Calculated properties

| formula | space group | system | method | remark | result |
|---|---|---|---|---|---|
| cubic Ag | Fm-3m, no. 225 | Ca on Ag's site at the coherent twin boundary on (111) | r²SCAN (VASP) | - | Bader charge of Ca (on the site nearest the fault plane) 1.4 e; shortest Ca-Ag distance (on the site nearest the fault plane) 2.971 Å; displacement of Ca off its site (on the site nearest the fault plane) 0.00 Å; Bader charge of Ca (far from the fault) 1.4 e; shortest Ca-Ag distance (far from the fault) 2.969 Å; displacement of Ca off its site (far from the fault) 0.00 Å |
| gaseous SiMe2(NiPr2) | - | name: (diisopropylamido)dimethylsilicon | G0W0@ωB97X-D3(BJ)//ωB97X-D3(BJ) | not checked against measurements | binding energy of occupied level 7 (counted from the highest, with levels of like energy grouped) 11.8 eV; binding energy of occupied level 8 (counted from the highest, with levels of like energy grouped) 12.1 eV; binding energy of occupied level 9 (counted from the highest, with levels of like energy grouped) 12.6 eV; binding energy of occupied level 10 (counted from the highest, with levels of like energy grouped) 12.8 eV; binding energy of occupied level 11 (counted from the highest, with levels of like energy grouped) 13.5 eV; binding energy of occupied level 12 (counted from the highest, with levels of like energy grouped) 13.8 eV |
| bare monoclinic-phase ZrO2 (-111) substrate | - | surface Zr atom (bonded to 6 O, and to F of the adsorbate; 1.1 Å below the adsorbate-free surface's top heavy atom; one of 3 alike) beside intact adsorbed WF6, at a coverage of 0.75/nm² | r²SCAN ΔSCF on r²SCAN+rVV10 geometries | its lab check passed, but had no case like this; its calibration, in a metal, may not carry over; at best metastable, as a reacted form is lower; less sure for a transition metal in a compound | core-level Zr 3d5/2 binding energy (from the vacuum level of the adsorbate-free surface, calibrated to one measured line) 186.95 eV |
| NH2/NH-terminated β-Si3N4(0001) (6.0 NH2 nm⁻², 6.0 NH nm⁻²) | - | band of the N-H stretch of weakly hydrogen-bonded NH bonded to two Si (2 modes per cell) at the reacting site after the step N-H* + N-Hf(NH2)3* → (N)2Hf(NH2)2* + NH3 (earlier: HfCl4 binds at N-H and loses Cl as HCl, then NH3 replaces the grafted group's Cl with NH2, releasing HCl (three times)), in-plane cell area of 1.5 nm² | rev-vdW-DF2 | such values missed their lab check in r2SCAN+rVV10; the product may have lower forms | harmonic wavenumber (intensity-weighted mean) 3316 cm-1 |
| the aqueous cleavage of the Si-O bond of Si(NH2)2(OH)-OSiH3 (a cluster model of silicon oxynitride) by H3PO4 with H3O⁺ | - | 3 further explicit waters, etchant at 1 mol/L, its parts already together, an alternative to the lowest path found, associative path | r²SCAN-D4/SMD//B3LYP-D4 | this method missed its lab check; rough, as a constrained structure stands in for a saddle | Gibbs energy barrier at 25 °C (largest rise from the reactants or any minimum reached first) 47.2 kJ/mol |
| reaction HCl + Ge(OH)3(NHGeF3) → GeF3Cl + Ge(OH)3(NH2) in aqueous solution | - | 1 mol dm⁻³ in pure water, undissociated forms, no explicit solvent | PBE0-D3(BJ)/SMD//B3LYP-D4 | checked against only a few measurements | Gibbs energy of reaction at 25 °C -19.0 kJ/mol |
| clean zincblende ZnS(110) | - | etch step *ZnCl + HCl(g) → *ZnCl-Cl + H (on 1 S) (HCl splitting its H-Cl bond; once the site has reacted with 1 HCl), surface area of 1.22 nm² per cell | HSE06-D3(BJ)//r²SCAN+rVV10 | not checked against measurements; a barrierless path may exist; a higher saddle may lie on the way; the saddle covers only a later part of the step; the saddle covers only part of the step | reverse barrier 0.06 eV |
| pair of neutral Ta and Pb atoms in vacuum | - | zero of energy at infinitely separated atoms, lowest electronic state obtained | scalar-relativistic MP2 | not checked against measurements; lacks spin-orbit coupling, which matters here | interaction energy (2.2 Å apart) -0.896 eV; interaction energy (2.4 Å apart) -1.046 eV |
| gaseous SeMe(NHtBu) | - | name: (tert-butylamido)(methyl)selenium | G0W0@ωB97X-D3(BJ)//ωB97X-D3(BJ) | - | binding energy of occupied level 1 (counted from the highest, with levels of like energy grouped) 8.3 eV; binding energy of occupied level 2 (counted from the highest, with levels of like energy grouped) 8.9 eV; binding energy of occupied level 3 (counted from the highest, with levels of like energy grouped) 11.5 eV; binding energy of occupied level 4 (counted from the highest, with levels of like energy grouped) 11.8 eV; binding energy of occupied level 5 (counted from the highest, with levels of like energy grouped) 12.2 eV; binding energy of occupied level 6 (counted from the highest, with levels of like energy grouped) 12.7 eV |
| Si3N4 on polar-face Al0.25Ga0.75N | - | N atom (bonded to 3 Ga at 1.84 to 1.85 Å; 0.0 Å from the defect's centre; 1.0 Å into the Al0.25Ga0.75N from the interface at the N face (000-1) of Al0.25Ga0.75N) at an N dangling bond (backed by three Ga) (charge -1; 1.0 Å into the Al0.25Ga0.75N from the interface at the N face (000-1) of Al0.25Ga0.75N) in a stack | HSE06 hybrid DFT | one small model of the interface | intrinsic-atomic-orbital (IAO) charge of N (ground state) -0.93 e |
| GaInO4Zn | - | recoiling O atom, layered structure with Ga/Zn ordering, lattice parameters b < a < c, bonded to 1 Ga and 3 In, 182-atom cell, 0 K, knock-on direction roughly 3° off [100], 62° away from the nearest bond direction, path passing 0.9 Å from the In atom 3.9 Å ahead, one trajectory after a 14.3 eV recoil | r²SCAN molecular dynamics | - | number of vacant Ga sites left 0.00; number of vacant In sites left 0.00; number of vacant O sites left 1; number of vacant Zn sites left 0.00; number of atoms left out of place (interstitial, shifted or on another element's site) 2; number of atoms that took a like atom's site 0.00 |
| gaseous IrCp(PH3) | - | name: (cyclopentadienyl)(phosphine)iridium | CCSD(T)//ωB97X-D3(BJ) | not checked against measurements | vertical ionization energy 6.42 eV; adiabatic ionization energy 6.21 eV; vertical electron affinity 0.74 eV; adiabatic electron affinity 1.03 eV; anion vertical detachment energy 1.24 eV |
| wurtzite GaN | P63mc | As on N's site next to Li on Ga's site, in its lowest form at each charge | r2SCAN meta-GGA | not checked against measurements | relaxation volume (charge -1, Fermi level at the valence band top) 13.7 Å³; relaxation volume (charge -1, Fermi level at the conduction band bottom) 8.0 Å³; slope of the formation energy with tensile biaxial strain in the (001) plane (charge -1, Fermi level at the valence band top) -335 meV/%; slope of the formation energy with tensile strain under uniaxial stress along [100] (charge -1, Fermi level at the valence band top) -113 meV/% |
| otherwise clean AlAs(001)-c(4×4)β | - | reaction Cl* → Cl(g) (desorption of a radical) at a surface As atom, a neighbouring As bears nothing, the dimer is the middle one of its block, 1.28 nm² cell | r²SCAN+rVV10 | not checked against measurements; includes a rearrangement of the surface; the surface rearranged as it relaxed | desorption energy 1.93 eV |
| a-InGaZnO (In:Ga:Zn = 3:2:1) | - | O atom (bonded to 2 In and 1 Ga; 3.24 Å from the defect) at an O vacancy (charge 0; the missing O was bonded to 3 In; nearest metals In at 1.7 Å, In at 2.0 Å, In at 2.3 Å, Ga at 3.0 Å and Ga at 3.5 Å) | HSE06 on r²SCAN geometries | such values missed their lab check; a learned potential made the glass | quadrupole coupling C_Q of ¹⁷O 6.13 MHz |
| tetragonal N2TaTi | I41/amd, no. 141 | Ge_i, chemically ordered alloy | optB86b-vdW on r²SCAN geometries | not checked against measurements; it pushes an atom of N off its site | solution energy (against bulk Ge) 9.27 eV |
| direct conversion of solid BeCl2 into BeCl2 vapor | - | framework structure (I41/acd), 16 formula units in the primitive cell | PBE0-D4//rev-vdW-DF2 | the same calculation in rev-vdW-DF2 missed its lab check on differences between like compounds | static sublimation energy (no vibrations) 142.0 kJ/mol; sublimation enthalpy at 298 K 139.0 kJ/mol; D4 dispersion part of the static sublimation energy 42.0 kJ/mol |
| gaseous ZnH(NHtBu) | - | name: (tert-butylamido)hydridozinc | binary-encounter-Bethe (BEB) theory on G0W0 levels//ωB97X-D3(BJ) | this method missed its lab check | peak total electron-impact ionization cross section 17.4 Å² |
| chlorinated m-HfO2(-111) with 9.2 Cl/nm² | - | ligand transfer Cl* + H(Me2amd) → Me2amd* + HCl (Me2amd = N,N'-dimethylacetamidinate), which hands Me2amd to a top Hf atom (originally bonded to 4 O and 3 Cl), surface area of 1.31 nm² per cell | ωB97M-V//r²SCAN+rVV10 | r2SCAN+rVV10 missed its lab check on barriers; a far lower form of the product probably exists; a lower path may exist; a surface atom is also pulled from its site; includes the strain of a crowded layer; the saddle may be that of another motion | reverse barrier (from the adsorbed products) 0.20 eV |
| dissociation of adsorbed SiHOCH(CH3)2 into adsorbed CH3CH(CH3)O and SiH on Si/Ti-terminated C54-TiSi2(131) (axis setting a < b < c) | - | - | RPBE//rev-vdW-DF2 | - | activation barrier from the adsorbed reactant 0.08 eV |
| alpha-Al2O3 | R-3c | C on Al's site next to Zr on Al's site, charge +1, spin 1/2, about C3 symmetry, nucleus: Al with 6 O at 1.77 to 2.21 Å, 3.0 Å from the atom with the most spin, mean of 3 alike | DD-PBE0 on HSE06 geometries | this charge is never the stable one; the isotropic part lacks core polarization | isotropic ²⁷Al hyperfine coupling a 5.86 MHz; axial ²⁷Al hyperfine coupling b (A∥ = a + 2b) 1.10 MHz |
| a-InGaZnO (In:Ga:Zn = 4:1:1) | - | In atom (bonded to 6 O; 3.90 Å from the defect) at an O vacancy holding one H (charge -1; as H on metal; the missing O was bonded to 1 In and 2 Ga; nearest metals Ga at 1.6 Å, In at 1.7 Å, Ga at 2.1 Å, In at 3.5 Å and In at 3.6 Å) | HSE06 on r²SCAN geometries | such values missed their lab check, which had only other elements; a learned potential made the glass; it may ionize in a larger cell; metals trap two of the electrons, and in HSE06 such forms are almost never as stable as charge +1 | quadrupole coupling C_Q of ¹¹⁵In -225 MHz |
| 2H-AlN | - | Sc_Al-Hf_Al pair, charge 0, spin 1/2, about C1 symmetry, nucleus: Al with 4 N at 1.88 to 1.89 Å, 5.32 Å from the atom with the most spin | r²SCAN on HSE06 geometries | - | quadrupole coupling eQVzz/h of ²⁷Al 1.77 MHz; net spin on the atom (in its Voronoi cell) 0.006 electrons |
| cubic AlGa3P4 | P-43m, no. 215 | Cd_Ga, chemically ordered alloy | HSE06 hybrid DFT | may be too deep; not checked against measurements | transition level above valence band (0/-1) 0.30 eV; transition level below conduction band (0/-1) 1.99 eV |